Calculated properties

Mn5Rh intermetallic in P-62m, No. 189 was studied in DFT (PBEsol), where its minimum optical phonon frequency ω_min at the Γ point (imaginary modes negative) equals 178.8 1/cm.